Computed values

sublimation Pb2(hmds)2(OiPr)2(s) → Pb2(hmds)2(OiPr)2(g), molecular crystal, space group P-1, 1 formula unit per primitive cell by r2SCAN+rVV10//rev-vdW-DF2 (remark: the same calculation in rev-vdW-DF2 missed its lab check on differences between like compounds) → static sublimation energy (no vibrations) 150.3 kJ/mol, sublimation enthalpy at 298 K 148.0 kJ/mol
solid Re(Me)4O, molecular crystal, space group C2/c, 2 formula units per primitive cell by r2SCAN-D4//rev-vdW-DF2 (remark: the same calculation in rev-vdW-DF2 missed its lab check on differences between like compounds) → static sublimation energy (no vibrations) 73.3 kJ/mol, sublimation enthalpy at 298 K 67.3 kJ/mol, D4 dispersion part of the static sublimation energy 39.1 kJ/mol
solid Ru(C11H19Si)2 (C11H19Si has SMILES CC1(C)C=C[C-]([Si](C)(C)C)C=C1), molecular crystal, space group P21/c, 8 formula units per primitive cell, hypothetical packing copied from the Fe analogue by rev-vdW-DF2 (remark: this method missed its lab check on differences between like compounds; this functional's sublimation energies depend on the pseudopotentials) → static sublimation energy (no vibrations) 118.2 kJ/mol, sublimation enthalpy at 298 K (estimated as the static energy minus 2RT) 113.3 kJ/mol, energy to separate the crystal into unrelaxed molecules 129.8 kJ/mol, energy change of a free molecule on relaxing from its shape in the crystal -11.5 kJ/mol
solid Os(C8H10O)(acac)2 (C8H10O has SMILES C1=CC2CC=CC(C1)O2), molecular crystal, space group P-1, 2 formula units per primitive cell, hypothetical packing copied from the Ru analogue by r2SCAN+rVV10//rev-vdW-DF2 (remark: the same calculation in rev-vdW-DF2 missed its lab check on differences between like compounds) → static sublimation energy (no vibrations) 155.2 kJ/mol, sublimation enthalpy at 298 K 148.9 kJ/mol